Simulation summary

[transition-state theory on optB88-vdW//r²SCAN+rVV10 (no better than guessing on published processes)] bare Cu(111) versus hydroxylated wurtzite ZnO(0001), with 5.6 bridging OH per nm², initial uptake of (cyclopentadienyl)tris(dimethylamido)hafnium with no inhibitor, p_precursor = 10 Pa (remark: r2SCAN+rVV10 missed its lab check on sticking probabilities; first steps on ideal surfaces, not a film's selectivity; this approach missed its lab check on selectivity; uptake on Cu(111) may be too high): log10 of the uptake selectivity for Cu(111) over ZnO (ratio of rates) at 150 °C = -0.1, log10 of the uptake selectivity for Cu(111) over ZnO (ratio of rates) at 250 °C = -0.8, log10 of the uptake selectivity for Cu(111) over ZnO (ratio of rates) at 350 °C = -1.6